Calculated properties

crystal & case & functional & remark & NQCC C_Q for ¹⁷O [MHz] & quadrupolar asymmetry parameter η$_{Q}$ \\
\hline
melt-quenched amorphous InGaZnO$_{4}$ (quench rate 270 K/ps) & O atom (bonded to 2 In and 1 Ga at 1.82 to 2.21 Å), defect-free, quenched sample 7 & r2SCAN & such values missed their lab check; a learned potential made the glass & 3.85 & 0.45 \\